A (11-20) slab of Na2 Se4 Ta1 V1 in P-6m2 (8.6 Å thin film) was studied in HSE06, where its E_vac − E_CBM equals 4.22 eV.
Within HSE06, a (10-10) slab of Al1 F6 Ir1 in R-3 (4.3 Å thin film) is found to have an E_vac − E_CBM of 5.57 eV.
Within vdW-DF3-opt2, a neutral missing O atom (site 1 of 3) in a sheet of N2 O6 Pd1 (simulation box of 36 atoms) (remark: doubtful: it relaxed to a cell whose proportions differ from the given one's by over 8%) is found to have an E_vac − E_CBM of 5.62 eV.
A (100) slab of Ag1 O2 Rb1 in C2/c (6.5 Å thin film) was studied in r²SCAN, where its E_vac − E_CBM equals 1.67 eV.
Within AM05, a (110) slab of rutile MgF2 in P4_2/mnm (13.1 Å thin film) is found to have an E_vac − E_CBM of 2.81 eV.
A thin (110)-oriented layer of I1 O2 Pb1 Sb1 (about 11 Å thick, orientation given in the ordered crystal's axes, with chlorine in place of the outermost iodine) was studied in PBEsol, where its E_vac − E_CBM equals 3.33 eV.
Within r2SCAN+D3(BJ), a (100) slab of As1 Ca1 K1 in P4/nmm (12.7 Å thin film) is found to have an E_vac − E_CBM of 2.27 eV.
The (001) surface of Ba7Sb4O in C2/m (9.7 Å film) was studied in HSE06, where its E_vac − E_CBM equals 1.45 eV.